DFT results

At the TASK level, a regular As-As bond with added O near the interface of Al2O3 on As-terminated GaAs(001) (1.0 Å into the GaAs from its upper (001) interface with Al2O3, arsenic-terminated (interface 1)) (remark: one site in one model; one charge is only metastable; the passivant doesn't stay bonded at the defect; the defect moves or rebonds away from this site; includes a wider rearrangement of the stack; the same calculation in HSE06 missed its lab check) shows a transition level above valence band of GaAs (+2/0) of -0.32 eV and a transition level above valence band of GaAs (+1/0) of -1.22 eV.